an O dangling bond (backed by one Si) with added F near the interface of SiO2 on the polar faces of 4H-SiC (3.3 Å into the amorphous SiO2 from interface 1, the Si face, (0001), of 4H-SiC against SiO2) was studied in DFT-HSE06 (remark: one site in one model; shallow levels aren't counted; a lower structure may be missing; the passivant doesn't stay bonded at the defect; the defect moves or rebonds away from this site; a charge that is stable in HSE06 wasn't tried in r2SCAN; its depth differs with its charge), where its most stable defect charge state at the valence-band edge of 4H-SiC equals 1 e and its q(EF = EC), 4H-SiC equals -2 e.